When an O atom (bonded to 1 In and 2 Ga; 3.99 Å from the defect) (the lower in coupling of 2 such) at interstitial H (charge +1; as a hydroxyl; nearest metals Ga at 2.4 Å, Ga at 2.6 Å, Ga at 2.7 Å, In at 2.8 Å and In at 2.9 Å) in In-Ga-O in the amorphous phase (In:Ga at. ratio 1:5) is calculated with LAK on r2SCAN geometries (remark: such values missed their lab check; a learned potential made the glass), the ¹⁷O quadrupole coupling constant (C_Q) is 4.25 MHz.
We ran r2SCAN+rVV10 on the ligand transfer F* + AlCl(CH3)2 → Cl* + AlF(CH3)2, which hands Cl to the added Zr atom (originally bonded to 6 F; already with 2 Cl in place of as many F) on β-ZrF4(100) slab with one ZrF4 unit added (A = 1.54 nm² per surface cell) and found that its ΔE_ZPE for the barrier measured from the adsorbed state is -0.01 eV, its change in zero-point energy from the separated reactants to the transition state is 0.05 eV, its ZPE correction to E_ads before reaction is 0.05 eV and its zero-point contribution to the reaction energy with reactants and products both at infinite separation is -0.01 eV.
We ran r2SCAN molecular dynamics on one impact of a neutral 50 eV Ar atom on half-monolayer O on Mo(110), (2×1) structure with O in threefold-coordinated hollow sites (polar angle 75° from the surface normal, flight line 1.77 Å from O 1.1 Å over the top and 0.94 Å from O 1.1 Å over the top, slab temperature 0 K, depth = distance below the highest host atom, negative if above) (remark: one trajectory, not a mean) and found that its projectile kinetic energy E_k at time 25.9 fs is 49.95 eV, its projectile kinetic energy E_k at time 30.1 fs is 49.66 eV, its projectile kinetic energy E_k at time 60 fs is 47.53 eV, its projectile kinetic energy E_k at time 71.3 fs is 42.31 eV, its projectile kinetic energy E_k at time 86.7 fs is 43.37 eV and its projectile kinetic energy E_k at time 122.5 fs is 43.66 eV.
We ran DFT-HSE06 on a single Ta atom adsorbed on a suspended 2H-MoS2 monolayer (remark: the same atoms are lower as another defect; such values missed their lab check) and found that its (+/0) level relative to the valence band maximum is 1.12 eV, its (+/0) level's depth below the conduction band minimum is 1.11 eV and its ε(+1/0) vs. vacuum is -5.26 eV.